Computed values

| Formula | Symmetry | Case | Theory | Theoretical band gap [eV] |
|---|---|---|---|---|
| LaY4Al2 | R-3m | (11-20) surface, 8.0 Å film | GGA-PBEsol | 0.0 |
| LaMgPd₂Hg | F222, no. 22 | - | HSE06 hybrid DFT | 0.0 |
| Pt₂NiCu₃ | I4₁/amd, no. 141 | - | optPBE-vdW | 0.0 |
| MgAg₃ | - | thin film exposing the (0001) face, about 7 Å thick, with Cu for the outermost Ag | HISS | 0.0 |